Relaxed structures from a DFT study of these cases:
- N on O's site with added F near the interface of amorphous Al2O3 on amorphous InGaZnO4
- N on O's site near the interface of amorphous Al2O3 on amorphous InGaZnO4

They can include metastable forms and reference structures, such as a clean host or a free molecule. Learned potentials proposed many of the starting structures, and made any amorphous part.

A periodic cell (Al52Ga20In20O158Zn20), relaxed in r2SCAN:
270
Lattice="11 0 0 0 11 0 0 0 25.6374" pbc="T T T"
Ga 8.252 3.547 0.13
O 7.618 9.495 0.229
O 0.334 9.719 0.176
In 2.499 3.788 0.491
Zn 3.516 0.428 0.725
O 5.677 7.167 0.736
Ga 5.688 5.171 0.911
Zn 7.719 0.451 0.976
In 10.834 5.931 1
In 9.443 8.899 0.96
O 5.829 3.155 1.081
O 1.398 7.438 1.068
In 3.537 7.408 1.116
O 8.95 4.91 1.22
Zn 10.759 2.635 1.429
O 8.845 2.23 1.504
O 3.833 5.198 1.465
O 0.334 0.792 1.654
O 3.042 2.1 1.716
Zn 1.363 9.258 1.838
O 3.249 9.792 1.756
O 0.801 4.17 1.978
O 9.877 7.37 2.304
O 6.375 0.527 2.425
O 8.959 10.37 2.424
Ga 6.097 2.301 2.64
O 6.253 5.428 2.736
Zn 8.19 5.013 3.03
Ga 10.589 10.901 3.097
O 3.994 7.539 3.18
Zn 4.475 4.842 3.417
In 6.213 7.498 3.357
Ga 3.048 2.125 3.515
Zn 9.062 2.358 3.474
O 0.753 9.58 3.634
O 7.314 3.013 3.846
Ga 0.648 4.397 3.795
In 3.491 9.73 3.814
In 7.096 10.113 3.816
O 4.762 2.826 3.879
O 9.894 4.018 4.144
O 0.908 6.187 4.067
Ga 10.249 7.129 4.065
O 10.258 1.144 4.439
O 1.868 3.218 4.47
O 8.604 6.272 4.548
Zn 2.688 6.862 4.524
O 2.731 0.649 4.602
O 5.244 9.909 4.852
O 3.792 5.354 5.153
O 8.424 9.766 5.374
Zn 0.932 1.372 5.505
Ga 6.167 2.67 5.482
O 2.817 8.567 5.484
O 6.11 7.14 5.666
O 10.403 7.895 5.697
Zn 0.928 9.102 5.708
O 7.024 1.089 5.902
In 8.921 4.582 5.981
O 6.86 4.195 6.248
In 8.171 7.847 6.248
In 9.195 0.522 6.276
In 2.663 4.087 6.403
Zn 3.446 0.966 6.47
O 4.51 2.605 6.547
Zn 5.444 5.5 6.47
In 4.805 8.62 6.516
O 0.255 10.743 6.61
O 9.567 2.75 6.915
O 1.83 2.192 7.013
O 0.806 4.868 7.024
Zn 0.103 6.668 7.234
O 9.11 6.204 7.357
O 4.418 10.593 7.408
O 6.853 8.9 7.652
In 6.536 0.021 7.752
O 1.061 8.248 7.783
O 4.171 4.802 7.918
O 8.503 0.494 8.251
In 0.361 3.105 8.326
Ga 0.49 10.036 8.345
O 4.387 7.693 8.386
Ga 4.612 2.885 8.462
In 8.193 2.596 8.607
O 6.155 1.905 8.756
O 7.161 4.499 8.9
Zn 2.517 7.997 8.986
O 0.102 0.938 9.231
Zn 8.99 5.589 9.224
Ga 3.952 10.684 9.233
O 3.499 1.492 9.252
O 9.998 9.458 9.268
O 2.197 10.035 9.317
O 9.763 3.769 9.545
In 6.193 8.166 9.546
Ga 4.127 5.532 9.656
O 1.717 3.839 9.808
O 5.56 10.16 9.948
Zn 1.766 0.889 10.082
O 7.983 7.195 10.141
O 4.514 3.714 10.211
O 10.628 6.554 10.196
O 7.147 4.173 10.367
O 2.775 6.659 10.405
Ga 9.644 8.066 10.418
In 9.543 0.16 10.542
O 8.165 1.704 10.68
O 5.329 6.484 10.734
Zn 6.207 2.337 10.754
Ga 2.953 3.129 11.05
In 1.143 5.436 11.144
Zn 7.095 5.862 11.449
In 9.254 3.232 11.613
O 2.279 1.577 11.759
O 9.468 9.344 11.762
O 3.471 9.397 11.782
Ga 4.221 7.62 11.881
Zn 5.316 10.354 12.128
O 5.406 1.306 12.152
O 2.84 4.511 12.242
O 5.958 8.393 12.223
O 10.915 4.234 12.3
O 10.234 1.25 12.422
O 8.183 4.798 12.548
Ga 0.99 1.32 13.032
Ga 2.362 9.131 13.264
O 3.337 7.362 13.457
O 0.629 8.159 13.458
Ga 9.819 8.803 13.472
Ga 5.967 2.068 13.696
Zn 3.952 4.617 13.722
O 5.778 3.901 13.759
O 1.487 10.749 13.827
O 7.828 2.32 13.9
O 8.423 7.608 13.859
Ga 6.768 8.44 13.894
Al 0.097 4.164 14.036
Al 7.74 4.168 14.107
O 6.402 10.257 14.078
O 0.884 2.608 14.31
O 1.225 5.446 14.37
In 9.259 1.073 14.836
O 9.596 10.011 14.826
O 9.507 4.117 14.853
Al 0.812 7.07 14.858
O 3.187 9.329 15.021
O 7.321 5.531 15.169
O 4.055 5.758 15.337
Al 3.737 7.617 15.329
O 5.711 7.647 15.304
O 5.296 1.504 15.353
Al 1.96 10.476 15.571
O 3.02 3.465 15.693
O 10.32 7.32 15.727
Al 6.192 10.979 15.665
Al 8.682 6.579 15.776
Al 5.717 5.77 15.927
Al 2.31 5.145 15.988
O 2.092 7.06 16.031
Al 1.312 2.53 16.099
O 7.795 0.395 16.266
O 2.223 1.035 16.252
O 10.458 1.934 16.374
Al 4.524 2.807 16.387
Al 9.861 9.014 16.371
O 0.588 9.67 16.373
O 0.641 4.23 16.491
O 8.188 8.225 16.453
Al 9.789 3.67 16.691
O 5.668 4.126 16.75
O 5.574 9.817 16.816
Al 6.505 8.229 16.989
O 8.033 2.911 17.204
O 8.906 5.268 17.163
O 4.077 7.754 17.326
Al 7.25 4.468 17.546
O 6.514 6.398 17.471
O 2.792 10.236 17.72
Al 7.877 1.264 17.789
O 2.572 5.228 17.789
O 4.248 1.967 17.894
Al 4.252 9.386 17.88
Al 2.624 1.073 18.132
O 1.496 2.513 18.088
Al 1.084 9.615 18.062
Al 2.728 6.925 18.185
Al 1.116 4.333 18.438
O 10.12 9.114 18.371
O 10.236 3.492 18.53
O 1.367 7.99 18.591
O 6.474 0.608 18.668
Al 10.867 1.818 18.749
O 9.305 0.843 18.751
O 0.092 5.756 18.845
O 6.74 8.544 18.761
O 0.838 0.178 18.857
Al 9.422 5.064 19.187
Al 7.199 6.812 19.167
Al 10.685 7.434 19.229
O 7.438 4.785 19.305
Al 5.087 1.566 19.436
O 8.934 6.872 19.386
Al 9.476 10.298 19.593
O 4.569 9.413 19.663
Al 6.39 10.026 19.804
O 3.347 0.93 19.887
O 3.449 6.78 19.857
O 1.872 4.221 20.225
O 5.933 2.87 20.4
O 5.952 6.436 20.397
O 0.431 1.864 20.507
O 8.009 10.187 20.509
Al 0.975 0.15 20.733
Al 6.141 4.671 20.749
Al 4.815 7.788 20.705
O 2.115 9.745 20.846
O 5.591 0.416 20.902
O 9.739 4.66 20.902
Al 2.931 5.47 20.923
Al 3.773 10.524 20.945
O 0.104 7.478 20.951
O 10.46 10.275 21.026
Al 1.333 3.018 21.402
O 6.165 8.822 21.486
O 4.34 4.593 21.61
Al 6.522 1.77 21.734
Al 0.03 5.754 21.729
Al 1.692 8.108 21.706
O 3.612 8.143 22.02
O 1.808 6.227 22.064
Al 7.604 9.57 22.111
O 8.21 2.266 22.205
O 7.174 4.82 22.272
Al 8.868 4.145 22.376
O 2.675 2.422 22.488
O 1 0.359 22.56
O 0.437 3.952 22.562
O 3.892 10.89 22.75
Al 10.628 10.109 22.821
Al 4.097 3.4 22.906
O 9.066 8.992 22.925
O 9.743 5.917 22.985
O 7.072 0.045 23.092
O 5.555 2.39 23.102
O 0.791 8.738 23.231
Al 2.479 0.804 23.305
Al 4.163 7.842 23.639
Al 8.442 1.269 23.683
Al 6.595 5.739 23.676
O 5.013 6.356 23.717
Al 9.251 7.395 23.692
Al 5.354 10.768 23.785
O 9.918 0.337 24.137
O 9.304 3.595 24.154
Al 0.085 3.789 24.236
O 7.566 7.151 24.228
O 5.364 9.063 24.263
O 4.019 3.461 24.693
O 2.867 7.991 24.797
Al 1.067 8.226 24.943
O 2.163 0.449 24.964
O 7.454 1.875 25.048
Al 5.611 2.47 25.002
O 6.727 4.606 25.05
O 1 4.998 25.126
O 10.278 7.497 25.138
O 5.055 0.763 25.201
O 0.52 2.404 25.238
Al 6.564 8.233 25.259
Al 0.442 0.557 25.445

A periodic cell (Al52Ga20In20O158Zn20), relaxed in r2SCAN:
270
Lattice="11 0 0 0 11 0 0 0 25.6374" pbc="T T T"
O 7.59 9.379 0.145
O 0.329 9.742 0.099
Ga 8.296 3.544 0.235
In 2.534 3.801 0.479
Zn 7.147 0.231 0.631
Zn 3.584 0.532 0.719
O 5.67 7.078 0.666
Ga 5.731 5.137 0.922
In 10.911 5.953 0.948
In 9.449 8.912 0.899
O 8.946 5.112 1.004
O 5.864 3.107 1.141
In 3.542 7.38 1.145
O 1.389 7.529 1.098
Zn 10.898 2.626 1.521
O 3.863 5.185 1.455
O 8.986 2.448 1.599
O 0.374 0.734 1.674
O 3.018 2.141 1.734
Zn 1.401 9.485 1.742
O 3.261 9.89 1.716
O 0.846 4.25 1.992
O 6.243 0.441 2.318
O 9.783 7.307 2.297
O 8.907 10.349 2.318
Ga 6.095 2.209 2.704
O 6.349 5.365 2.704
Zn 8.499 5.566 2.844
O 4.086 7.655 3.143
Ga 10.436 10.957 3.091
Zn 4.56 4.732 3.358
Ga 2.962 2.183 3.541
Zn 9.067 2.605 3.532
In 6.286 7.378 3.492
O 0.496 9.435 3.483
In 7.118 9.999 3.618
In 3.595 9.821 3.738
Ga 0.686 4.59 3.815
Ga 10.743 7.677 3.81
O 4.723 2.752 3.932
O 1.097 6.374 3.929
O 7.249 2.701 4.033
O 9.872 4.329 4.051
O 10.225 1.235 4.402
O 1.791 3.288 4.489
Zn 2.885 6.929 4.542
O 2.622 0.672 4.577
O 8.215 6.399 4.579
O 5.303 10.124 4.765
O 3.82 5.307 4.994
O 8.43 9.912 5.261
O 2.798 8.707 5.387
Zn 0.839 1.452 5.558
Ga 6.098 2.643 5.593
O 10.394 7.897 5.561
O 5.948 7.271 5.672
In 8.808 4.768 5.869
Zn 0.943 9.164 5.855
In 8.211 7.981 6.128
In 9.076 0.635 6.293
O 6.96 1.211 6.313
Zn 3.362 1.027 6.415
In 2.698 4.2 6.441
O 6.835 4.173 6.388
Zn 5.468 5.566 6.424
In 4.812 8.868 6.422
O 0.155 10.807 6.621
O 4.435 2.689 6.712
O 9.48 2.861 6.783
O 0.751 4.92 6.919
O 1.784 2.291 7.046
Zn 0.002 6.679 7.155
O 9.006 6.336 7.336
O 4.46 10.783 7.343
O 3.991 5.433 7.622
O 6.853 8.971 7.568
O 0.881 8.31 7.686
In 6.526 0.062 8.072
In 0.196 3.236 8.209
O 8.491 0.731 8.354
In 7.929 2.901 8.391
O 4.123 8.417 8.386
Ga 0.328 10.036 8.41
Ga 4.415 2.432 8.607
Zn 2.285 7.874 8.904
O 6.123 1.98 9.033
O 6.864 4.767 9.066
O 9.694 9.418 9.103
Ga 3.849 10.247 9.109
Zn 8.751 5.829 9.247
O 0.095 0.775 9.265
O 3.445 1.07 9.34
O 9.498 4.04 9.267
Ga 3.879 5.5 9.44
In 6.119 8.13 9.35
O 2.011 9.828 9.504
O 3.733 3.682 9.737
O 2.207 6.198 9.736
O 5.621 10.135 9.967
Zn 1.733 0.739 10.197
O 0.832 3.3 10.191
In 9.361 0.255 10.322
O 4.894 6.75 10.344
O 7.829 7.325 10.264
O 6.416 4.509 10.468
O 10.474 6.703 10.455
Ga 9.511 8.211 10.482
O 8.362 2.007 10.74
Zn 6.495 2.603 10.941
Ga 2.459 3.215 11.029
In 9.792 3.417 11.328
In 1.172 6.03 11.54
Zn 7.1 5.999 11.715
O 9.658 9.617 11.706
O 2.299 1.555 11.84
Ga 4.283 7.583 11.873
O 2.801 4.606 12.117
O 3.85 9.428 12.051
Zn 5.225 10.731 12.155
O 5.558 1.594 12.259
O 8.287 4.633 12.37
O 0.009 4.588 12.474
O 2.595 7.299 12.492
O 5.859 7.192 12.71
O 10.254 1.436 12.785
Ga 1.052 1.287 13.147
Ga 2.31 9.036 13.183
Ga 9.811 8.94 13.422
O 8.417 7.775 13.474
O 0.525 8.167 13.674
Ga 6 2.372 13.835
Zn 3.531 4.391 13.794
O 1.625 10.681 13.844
O 5.486 4.146 13.939
Ga 6.742 8.285 13.925
Al 8.256 4.243 14.043
O 6.263 10.094 13.957
O 7.794 2.52 14.129
Al 0.311 4.209 14.124
O 1.179 2.693 14.325
O 1.347 5.545 14.547
In 9.3 1.136 14.76
O 9.762 4.039 14.927
O 3.164 9.013 14.935
O 9.648 10.062 14.856
O 7.546 5.516 15.072
Al 0.779 7.137 15.119
O 3.95 5.824 15.221
O 5.303 1.487 15.333
Al 5.734 5.42 15.27
O 5.735 7.482 15.392
Al 6.187 10.911 15.549
Al 2.071 10.338 15.584
O 3.116 3.473 15.749
Al 3.828 7.545 15.703
O 10.235 7.24 15.93
Al 1.417 2.475 16.13
Al 2.358 5.141 16.118
O 7.768 0.388 16.163
O 2.308 0.947 16.227
Al 8.583 6.529 16.233
O 2.098 7.04 16.323
Al 9.849 9.015 16.345
O 0.66 9.526 16.345
O 10.571 1.878 16.37
Al 4.606 2.782 16.422
O 8.147 8.326 16.356
O 0.754 4.178 16.574
O 5.728 4.164 16.648
Al 9.894 3.569 16.748
O 5.56 9.748 16.737
Al 6.505 8.135 16.985
O 8.066 2.851 17.247
O 9.027 5.11 17.266
O 6.937 6.372 17.441
Al 7.27 4.435 17.547
O 4.189 7.687 17.493
O 2.847 10.124 17.643
Al 7.89 1.176 17.735
O 4.33 1.93 17.912
O 2.684 5.151 17.9
Al 4.345 9.366 17.946
Al 1.104 9.529 18.049
Al 2.7 0.99 18.116
O 1.59 2.427 18.092
Al 2.736 6.869 18.28
O 10.156 9.062 18.363
Al 1.195 4.251 18.492
O 10.335 3.401 18.574
O 6.512 0.503 18.661
O 9.351 0.753 18.683
Al 10.933 1.719 18.715
O 1.415 7.972 18.728
O 0.913 0.099 18.832
O 6.756 8.498 18.755
O 0.173 5.698 18.874
Al 9.489 4.983 19.186
Al 7.274 6.774 19.197
O 7.473 4.704 19.327
Al 10.74 7.373 19.275
O 9.005 6.813 19.393
Al 5.157 1.491 19.456
Al 9.508 10.241 19.585
O 4.609 9.349 19.707
Al 6.438 9.957 19.834
O 3.41 0.834 19.855
O 3.474 6.728 19.935
O 1.913 4.147 20.267
O 5.993 2.773 20.438
O 5.99 6.369 20.377
O 0.482 1.782 20.481
O 8.056 10.15 20.523
Al 1.022 0.078 20.72
Al 6.194 4.585 20.735
Al 4.865 7.72 20.744
O 5.622 0.337 20.908
O 9.795 4.63 20.906
O 2.162 9.699 20.867
Al 2.975 5.394 20.966
O 0.124 7.404 21.011
O 10.505 10.212 21.014
Al 3.818 10.464 20.967
Al 1.36 2.929 21.41
O 6.241 8.751 21.491
O 4.396 4.522 21.616
Al 1.735 8.058 21.716
Al 6.598 1.646 21.792
Al 0.085 5.684 21.763
O 3.65 8.125 22.038
O 1.854 6.163 22.103
Al 7.644 9.566 22.142
O 8.28 2.252 22.175
Al 8.905 4.096 22.342
O 7.223 4.768 22.257
O 1.033 0.33 22.548
O 2.72 2.365 22.479
O 0.46 3.862 22.568
Al 10.661 10.086 22.824
O 3.922 10.866 22.767
Al 4.148 3.325 22.902
O 9.105 8.957 22.952
O 7.064 0.047 23.054
O 5.615 2.345 23.12
O 9.796 5.8 23.05
O 0.844 8.724 23.223
Al 2.504 0.766 23.304
Al 6.612 5.651 23.656
O 5.055 6.325 23.671
Al 9.284 7.328 23.678
Al 4.176 7.796 23.652
Al 8.684 1.54 23.763
Al 5.395 10.735 23.762
O 9.998 0.38 24.129
O 9.339 3.393 24.144
Al 0.121 3.761 24.246
O 7.601 7.049 24.192
O 5.373 9.026 24.248
O 4.051 3.401 24.691
O 2.885 7.931 24.813
Al 1.096 8.236 24.938
O 2.209 0.455 24.973
Al 5.704 2.523 25.004
O 6.698 4.47 25.012
O 7.523 1.856 25.098
O 1.048 4.996 25.084
O 10.317 7.501 25.111
O 5.206 0.724 25.234
Al 6.554 8.108 25.189
O 0.586 2.415 25.284
Al 0.469 0.574 25.433
